Simulation summary

With PBEsol, we obtain for hexagonal ReWS$_2$Se$_2$ (P$\bar{6}$m2) (remark: doubtful: it includes the strain energy of another functional's geometry) a formation energy from the elements of -0.52 eV per atom.
With PBE+D3(BJ), we obtain for monoclinic MoTaS$_4$ (C2/m) (-1.5% uniaxial strain along [010]) a first-shell S bond distance (max.) of 2.457 Å and an average Poisson strain of 0.249 %.
With PBE, we obtain for rhombohedral Zn$_3$Mg$_2$O$_5$ (R$\bar{3}$m) (+2% uniaxial strain along [11-20]) a mean atomic volume of 10.1 Å³/atom.
Calculations on orthorhombic WVO$_5$ (Amm2) (on the lattice of IrWO5) with r²SCAN yield a DOS near E$_F$ (about ±0.2 eV) of 0.254 states/eV per atom, a near-E$_F$ spin polarization of 89.32 % and a largest local spin magnetic moment μ$_{spin}$ of 0.988 μ_B.